Simulation summary

Formula & Symmetry & Case & Method & Result \\
\hline
Ti6AuIn & Pm-3 & - & r2SCAN meta-GGA & calculated density 7.24 g/cm^3; energy above the lowest-energy combination of other phases 15 meV/atom; cohesive energy 4.52 eV atom⁻¹; DOS(EF) 0.93 per eV per atom \\
Ta2In2CS2 & R-3m & - & r2SCAN meta-GGA & current spin polarization (I_maj − I_min)/(I_maj + I_min) 0.00 %; lowest plasma frequency ωp along any direction 2.69 eV; largest principal plasma frequency 6.54 eV; ρλ product 15.3 10⁻¹⁶ Ω m²; ρλ along the best axis 11.5 10⁻¹⁶ Ω m²; highest ρλ among the transport axes 46.7 10⁻¹⁶ Ω m² \\
tetragonal Nb5Ge3 & - & - & r2SCAN meta-GGA & G 102 GPa; Young's modulus of elasticity 260 GPa \\
Li2MgNb4O8 & P2/m & - & r2SCAN meta-GGA & ε_elec from r2SCAN 8.16 \\
Ga2PTe & P-3m1 & - & r2SCAN meta-GGA & G 19 GPa; Young's modulus of elasticity 47 GPa \\
Ba3Al6Ge2O16 & P1 & - & r2SCAN meta-GGA & formation enthalpy -2.98 eV atom⁻¹ \\
CuAgP4 & P-1 & temperature: 600, bands: hse06, carriers: holes, doping: 19 & r2SCAN's bands fitted to HSE06's (with spin-orbit coupling) & energy gap Eg of the band structure used, at the HSE06+SOC level 1.21 eV \\
LiFePtO4 & Imma & - & r2SCAN meta-GGA & calculated density 6.95 g/cm^3; energy above the lowest-energy combination of other phases 19 meV/atom; cohesive energy 4.70 eV atom⁻¹ \\